Simulation summary

wurtzite Al₀.₆₇Sc₀.₃₃N alloyed with Ga at 16.7% of the cation sites, (0001) film, in-plane biaxial strain +3%, a single quasi-random Al₂₄Sc₁₆Ga₈N₄₈ configuration, best (lowest) unconstrained path found for reversing P in 48 f.u. by HSE06 on r2SCAN+rVV10 geometries (remark: not checked against measurements) => energy barrier to polarisation reversal, ΔEb 49.7 meV per formula unit
polar orthorhombic (Pca21) ZrO₂ with La on 6.25% of the cation sites and Ta on 6.25% of the cation sites, cell relaxed to zero stress, single Zr₂₈La₂Ta₂O₆₄ SQS, all units switched together via the tetragonal structure by HSE06 on r2SCAN+rVV10 geometries (remark: not checked against measurements; probably an upper bound) => energy barrier to polarisation reversal, ΔEb 29.6 meV per formula unit
polar o-HfO₂ with 3.12% of the cations replaced by Sr and 1.56% of the O sites left vacant as compensation, (111) film, -3% biaxial strain, Hf₃₁SrO₆₃ SQS cell, homogeneous polarization switching via the tetragonal phase by GGA-PBEsol (remark: not checked against measurements; the tetragonal structure is no minimum here, so the path may pass by others) => energy barrier to polarisation reversal, ΔEb 54.0 meV per formula unit, energy of the switched state relative to the initial state, with the dopant sites unchanged 42.4 meV per formula unit, Ps along c (ΔP/2) 54.5 μC cm⁻²
wurtzite GaN with Gd on 16.7% of the cation sites, (0001) film at +1% biaxial strain, one quasi-random Ga40Gd8N48 cell, uniform polarization reversal through the layered hexagonal structure by HSE06 on r2SCAN+rVV10 geometries (remark: not checked against measurements) => energy barrier to polarisation reversal, ΔEb 420.2 meV per formula unit
polar orthorhombic (Pca21) Hf0.5Zr0.5O2 with Ca on 6.25% of the cation sites and Nb on 12.5% of the cation sites, stress-free, one quasi-random Hf13Zr13Nb4Ca2O64 cell, uniform polarization reversal with oxygen crossing the cation planes, through Pbcm by HSE06 on r2SCAN+rVV10 geometries (remark: not checked against measurements) => energy barrier to polarisation reversal, ΔEb 163.0 meV per formula unit
wurtzite AlN with Mg on 8.33% of the cation sites and Hf on 8.33% of the cation sites, stress-free, one quasi-random Al40Mg4Hf4N48 cell, uniform polarization reversal through the layered hexagonal structure by HSE06 on r2SCAN+rVV10 geometries (remark: not checked against measurements) => energy barrier to polarisation reversal, ΔEb 148.0 meV per formula unit
polar orthorhombic (Pca21) ZrO2 with Ge on 9.38% of the cation sites, stress-free, one quasi-random Zr29Ge3O64 cell, lowest unconstrained path found for polarization reversal in 32 formula units by r2SCAN meta-GGA (remark: not checked against measurements; the polar phase is strongly distorted; the path passes a structure below both polar states) => energy barrier to polarisation reversal, ΔEb 0.5 meV per formula unit
polar orthorhombic (Pca21) Hf0.5Zr0.5O2 with Ga on 6.25% of the cation sites and F on 3.12% of the anion sites, stress-free, one quasi-random Hf15Zr15Ga2O62F2 cell, lowest unconstrained path found for polarization reversal in 32 formula units by GGA-PBEsol (remark: not checked against measurements) => energy barrier to polarisation reversal, ΔEb 42.9 meV per formula unit
ZrO₂:(Nb,N) in the polar Pca2₁ phase, 12.5% cation-site Nb and 6.25% anion-site N, zero stress, single Zr₂₈Nb₄O₆₀N₄ SQS cell, homogeneous polarization switching with polar and spacer layers interchanged by r2SCAN+rVV10 (remark: not checked against measurements) => energy barrier to polarisation reversal, ΔEb 60.6 meV per formula unit, energy of the switched state relative to the initial state, with the dopant sites unchanged 30.9 meV per formula unit, Ps along c (ΔP/2) 56.2 μC cm⁻²
polar orthorhombic (Pca21) Hf₀.₅Zr₀.₅O₂ with Ti on 6.25% of the cation sites, (111) film, in-plane biaxial strain 0%, a single quasi-random Hf₁₅Zr₁₅Ti₂O₆₄ configuration, best (lowest) unconstrained path found for reversing P in 32 f.u. by GGA-PBEsol (remark: not checked against measurements) => energy barrier to polarisation reversal, ΔEb 46.4 meV per formula unit
polar orthorhombic (Pca21) Hf0.5Zr0.5O2 with Al on 3.12% of the cation sites and Ta on 3.12% of the cation sites, stress-free, one quasi-random Hf15Zr15AlTaO64 cell, uniform polarization reversal with oxygen crossing the cation planes, through Pbcm by r2SCAN+rVV10 (remark: not checked against measurements) => energy barrier to polarisation reversal, ΔEb 145.6 meV per formula unit, energy of the switched state relative to the initial state, with the dopant sites unchanged -1.0 meV per formula unit, Ps along c (ΔP/2) 70.5 μC cm⁻²
wurtzite GaN with Mg on 8.33% of the cation sites and Ti on 8.33% of the cation sites, stress-free, one quasi-random Ga40Mg4Ti4N48 cell, uniform polarization reversal through the layered hexagonal structure by r2SCAN+rVV10 (remark: not checked against measurements) => energy barrier to polarisation reversal, ΔEb 350.9 meV per formula unit, energy of the switched state relative to the initial state, with the dopant sites unchanged 3.2 meV per formula unit, Ps along c (ΔP/2) 130.9 μC cm⁻²